First-principles data

Compound & Case & Method & Remark & ¹⁷O QCC (C_Q) [MHz] \\
\hline
InGaZnO4 with an amorphous structure & O atom (bonded to 1 In, 1 Ga and 1 Zn; 2.84 Å from the defect) at an O vacancy (charge 0; the missing O was bonded to 1 In, 2 Ga and 1 Zn; nearest metals Ga at 1.5 Å, Ga at 1.7 Å, Zn at 2.2 Å, In at 2.4 Å and Ga at 3.5 Å) & HSE06 on r2SCAN geometries & such values missed their lab check; a learned potential made the glass & 5.63 \\